Simulation summary

crystal & symmetry & case & functional & remark & surface energy σ [J/m2] \\
\hline
Ba₂Ir & P6₃/mmc, No. 194 & (112̄1) slab & r2SCAN+rVV10 & - & 0.25 \\
ZrNi₄Si₂ & P4₂/mnm, No. 136 & (301) slab, NM calculation & r2SCAN & - & 2.35 \\
Mg₂CdTe₃ & P4₂/mmc, No. 131 & (101) slab & r2SCAN+rVV10 & - & 0.25 \\
ScNi₃ & P4̄m2, No. 115 & (103) slab & r2SCAN & - & 2.10 \\
Mo₆C₅ & P6₃/mmc, No. 194 & (101̄2) slab & r2SCAN & - & 3.26 \\
MgHg4S5 & I-4m2 & (001) surface & r2SCAN+rVV10 & may be polar & 1.49 \\
ThCo5 & P6/mmm & (11-21) surface & r2SCAN & - & 1.86 \\
Ba₄Zn₄Ge₁₉ & R3c, No. 161 & (112̄3) slab & r2SCAN & perhaps lowered by a distortion & 0.77 \\
Mo₃Ni₁₁C₂ & Cmmm, No. 65 & (010) slab & r2SCAN & - & 0.88 \\
CaBiZnO₂(AsO₄) & Pnma, No. 62 & (210) slab & r2SCAN & - & 0.83 \\
CsThPd4Si2P2 & P4/mmm & (001) surface & r2SCAN & - & 0.32 \\
Nb₂Ni₅Cu & Pmm2, No. 25 & (001) slab, NM calculation & r2SCAN & - & 2.25 \\
ordered Cd₀.₅Zn₀.₅As₂ & P2₁/c, No. 14 & (110) slab & r2SCAN & - & 0.40 \\
In₂Ga₄S₉ & P4̄n2, No. 118 & (301) slab & r2SCAN+rVV10 & - & 0.58 \\
Cu₂Ta₄O₁₁ & C2/c, No. 15 & (100) slab & r2SCAN+U & perhaps lowered by a distortion & 1.16 \\
TaGa2Al & I-4m2 & (110) surface & r2SCAN & - & 1.59 \\
ScNi₄Ge₂ & P4₂/mnm, No. 136 & (210) slab, NM calculation & r2SCAN & - & 1.76 \\
HfGa & Cmcm, No. 63 & (010) slab & r2SCAN & - & 1.70 \\
TlBa₄InTa₂O₁₂ & R3̄, No. 148 & (101̄7) slab & r2SCAN & - & 1.11 \\
BaLa2O4 & R-3m & (01-12) surface & r2SCAN+rVV10 & - & 0.97 \\
Ir6BeGa4Al & P21 & (010) surface & r2SCAN & - & 1.90 \\
BaSr₃Be₄F₁₆ & Pm, No. 6 & (211) slab & r2SCAN & perhaps lowered by a distortion & 0.50 \\
Tm₂Rh₃Ge & R3̄m, No. 166 & (101̄1) slab & r2SCAN & - & 1.72 \\
Fe₅O₆ & P1, No. 1 & (001) slab & r2SCAN+U+rVV10 & - & 0.41 \\